Computed values

When the ThTl2Te3 (001) surface in P2_1/m is calculated with r2SCAN+rVV10, the surface energy γ is 0.23 J m-2.